First-principles data

- Zn2PdF6 in P-31m: r²SCAN phonon free energy at 50 K 47 meV atom⁻¹, phonon free energy at 100 K 44 meV atom⁻¹, phonon free energy at 200 K 32 meV atom⁻¹, phonon free energy at 298 K 10 meV atom⁻¹, phonon free energy at 600 K -96 meV atom⁻¹, phonon free energy at 1000 K -296 meV atom⁻¹
- SrZrSe3 in Pnma, negative charge carriers (e⁻): HSE06 + SOC Seebeck coefficient S at T = 900 K and doping concentration 1e+18 cm⁻³ -284 uV/K, Seebeck coefficient S at T = 900 K and doping concentration 1e+19 cm⁻³ -381 uV/K, Seebeck coefficient S at T = 900 K and doping concentration 1e+20 cm⁻³ -199 uV/K, Seebeck coefficient S at T = 900 K and doping concentration 1e+21 cm⁻³ -54 uV/K
- Ta4Ir5Sb5 in I-4, negative charge carriers (e⁻): HSE06 + SOC Seebeck coefficient S at T = 300 K and doping concentration 1e+18 cm⁻³ -509 uV/K, Seebeck coefficient S at T = 300 K and doping concentration 1e+19 cm⁻³ -313 uV/K, Seebeck coefficient S at T = 300 K and doping concentration 1e+20 cm⁻³ -140 uV/K, Seebeck coefficient S at T = 300 K and doping concentration 1e+21 cm⁻³ -30 uV/K
- AlTa2O6 in P42/mnm: r²SCAN E_form -3.07 eV per atom